reactant complex of the gas-phase oxidative addition Rh(EtCp) + SiHCl3 → RhH(SiCl3)(EtCp), in the S = 1 spin state by ωB97X-D3(BJ) → d(Si–H) for the bond broken by the reaction 1.47 Å, Mayer bond order of the Si–H bond broken in the reaction 0.93, d(Rh–Si) for the bond formed by the reaction 2.42 Å, Rh–Si Mayer BO (bond made in the reaction) 0.55, d(Rh–H) for the bond formed by the reaction 3.05 Å, Rh–H Mayer BO (bond made in the reaction) 0.00
the first intermediate in the aqueous cleavage of the Si-H bond of Si(OSiH3)2(SiH3)-H (a cluster model of silicon's native oxide) by OH⁻ with N(CH3)4⁺, 3 further explicit waters, etchant at 1 mol/L, its parts already together, associative path; at this point: adduct by B3LYP-D4/C-PCM → r(Si–H_leaving) 1.495 Å
intermediate in the aqueous oxidation of the Si-H bond of Si(OH)3-H by H2O2 with F⁻, 3 further explicit waters, etchant at 1 mol/L, its parts already together, multistep oxidation; at this point: adduct by B3LYP-D4/C-PCM → r(Si–H_leaving) 1.489 Å
second transition state in the aqueous cleavage of the Si-H bond of Si(OH)-H on an edge of a ten-atom cage cut from silicon and capped with H, as on a (100) face (a cluster model of silicon) by OH⁻ with N(CH3)4⁺, 3 further explicit waters, etchant at 1 mol/L, its parts already together, associative path; at this point: Si-H breaks and H transfer by B3LYP-D4/C-PCM → r(Si–H_leaving) 2.556 Å, imaginary frequency magnitude 165 cm-1